DFT results

Task: estimate the harmonic transition-state theory on r2SCAN+rVV10//rev-vdW-DF2 result for the reaction MoH2Cp2* → MoH2(cyclo[CCHCHCHCH])(Cp)* + H* on Mo(321) (remark: the same calculation in rev-vdW-DF2 missed its lab check on barriers; an adsorbate's ring lies on the surface, and has nearly left its metal; it probably has a faster way to split).
Answer: log10 of the forward rate constant in s⁻¹ at 200 °C 9.0, log10 of the forward rate constant in s⁻¹ at 300 °C 9.5, log10 of the forward rate constant in s⁻¹ at 400 °C 9.8 and log₁₀(k_−1/s⁻¹), reverse step, per site with θ = 1 for each reacting adsorbate, T = 300 °C -5.6

Task: estimate the PBEsol on r2SCAN geometries result for the recoil ejection of AlCl from the surface of initially bare Al(111), then modified (added Cl: 7.3 per nm²) (kick along the outward normal to the group fragment of 1 Al and 1 Cl as a whole with ligands that it shared with its neighbours, which has 8 Al-Al and 1 Cl-Al bonds to the surface and whose Al lies 5.72 Å below the highest atom, 0.83 nm² cell at 0 K) (remark: the same calculation in r2SCAN missed its lab check on differences between elements' cohesive energies).
Answer: frozen-atom removal energy (to take neutral fragment of 1 Al and 1 Cl far away with every atom frozen) 2.76 eV

Task: estimate the RPBE result for Nb at the Ru(0001)/O-terminated α-quartz SiO2(0001) coincidence interface (one solute atom per 0.82 nm², matched at 13:4 surface cells, rotated by 13.9°, SiO2 strained by -0.9% and -0.9%) (remark: the same calculation in r2SCAN missed its lab check; an idealized interface, with no sites tried inside the SiO2; may depend strongly on the coverage; the fracture surfaces are metastable; the bare oxygen-rich face may have a lower form).
Answer: change in ideal work of separation per segregant atom, Rice-Wang thermodynamic model, segregant on the Ru fracture surface (negative if embrittling) 1.65 eV

Q: What does r2SCAN give for a Pb-for-La substitution (PbLa) in cubic lanthanum(III) oxide (on the 8a site with 6 O neighbours at a mean 2.45 Å)?
A: The number of unpaired electrons in the +1 charge state is 0.0, the number of unpaired electrons in the -1 charge state is 0.0, the number of unpaired electrons in the -2 charge state is 1, the number of unpaired electrons in the -3 charge state is 0.0 and the Pb site-projected magnetic moment inside the PAW augmentation sphere, defect charge -2 is 0.19 μ_B.

Task: estimate the r2SCAN result for the F-Ge pair (FC–GeSi) in 4H-carborundum (in its lowest form at each charge) (remark: not checked against measurements).
Answer: algebraically smallest eigenvalue of Pij, the elastic dipole tensor, in the 0 charge state (positive if the crystal expands) -2.6 eV, second-largest principal component of the elastic dipole tensor for charge state 0 (positive if the defect expands the lattice) 15.9 eV and largest principal value of the elastic dipole tensor in charge state 0 (positive for lattice expansion) 23.8 eV

Task: estimate the ωB97M-V/C-PCM//B3LYP-D4 result for the cleavage of the Si–O bond of SiF3-OH by H3PO4 in the presence of H3O⁺ in water (3 further explicit waters, etchant at 1 mol/L, its parts already together, associative path) (remark: this method missed its lab check).
Answer: relative free energy of the product complex (PC) at 25 °C, with the sum of the isolated reactants set to zero 42.8 kJ mol⁻¹

Q: What does r2SCAN give for an isolated [0001] wire in vacuum, 0.65 nm in diameter, of tantalum disilicide in P6_222, #180 (15 atoms per repeat, as Ta5Si10)?
A: The bond deficit of the ideal cut normalised to the bulk bond count (r_cut = 3.13 Å) is 41 % and the proportion of under-coordinated atoms in the unrelaxed, as-cut geometry is 93 %.

Task: estimate the HSE06 on r2SCAN+rVV10 geometries result for tetragonal (P42/nmc) Hf0.5Zr0.5O2 with Si on 6.25% of the cation sites and uncompensated vacancies on 1.56% of the O sites (stress-free, one quasi-random Hf15Zr15Si2O63 cell) (remark: not checked against measurements; the tetragonal cell is distorted, and is tetragonal only on average).
Answer: offset of the highest occupied level from that of the polar Pca2_1 phase, aligned at the anions 1.64 eV and conduction-band offset relative to the polar Pca21 phase (anion-aligned) 0.09 eV